Simulation summary

hydroxylated wurtzite ZnO(0001) surface with 5.6 OH per nm² in bridge sites, surface Zn atom (bonded to 4 O; 1.3 Å below the adsorbate-free surface's top heavy atom; one of 2 alike) beside intact adsorbed NH3, coverage 0.92 per nm² / r²SCAN+rVV10 (remark: the slab has an unscreened polarization field; a bond of the surface opens) / distance from Zn to its nearest bonded O neighbour 1.97 Å / Zn-O bond length (max) 2.03 Å